DFT results

r²SCAN+D4 gives an ordered LiBaP<sub>0.5</sub>Sb<sub>0.5</sub>(11-20) slab (P-6m2) (9.4 Å slab) a calculated VBM–CBM gap of 1.12 eV.